First-principles data

Formula & Space group & System & Method & Result \\
\hline
MoVTi$_2$N$_2$ & #44 & under uniaxial strain of -1% in the [001] direction & r2SCAN & lowest ω$_{opt}$(Γ) (< 0 if imaginary) 151.8 cm⁻¹ \\
Al$_2$Pd$_3$ & #139 & - & r2SCAN & lowest ω$_{opt}$(Γ) (< 0 if imaginary) 99.08 cm⁻¹ \\
KHS & #11 & (001) biaxial strain, ε = +2.4% & r2SCAN & lowest ω$_{opt}$(Γ) (< 0 if imaginary) 54.63 cm⁻¹; mean high-frequency relative permittivity 2.657; isotropically averaged refractive index n(λ → ∞) 1.630 \\
LuRu3B & Pm-3m & - & r2SCAN & lowest ω$_{opt}$(Γ) (< 0 if imaginary) -50.81 cm⁻¹ \\
NiB & #63 & strained +4.5% in shear between [100] and [010] & r2SCAN & lowest ω$_{opt}$(Γ) (< 0 if imaginary) 205.4 cm⁻¹ \\
RbCsTeF$_6$ & #143 & (0001) biaxial strain, ε = -1% & r2SCAN & lowest ω$_{opt}$(Γ) (< 0 if imaginary) 45.50 cm⁻¹; mean high-frequency relative permittivity 2.374; isotropically averaged refractive index n(λ → ∞) 1.541; optical birefringence (extraordinary minus ordinary) -0.053 \\
ordered InP$_{0.75}$Sb$_{0.25}$ & #38 & (100) biaxial strain, ε = -0.75% & PET-MAD-S 1.6 (machine-learned potential) & lowest ω$_{opt}$(Γ) (< 0 if imaginary) 38.11 cm⁻¹ \\
2H graphite (C) & - & under uniaxial strain of -1% in the [1-100] direction & LDA & lowest ω$_{opt}$(Γ) (< 0 if imaginary) 45.38 cm⁻¹ \\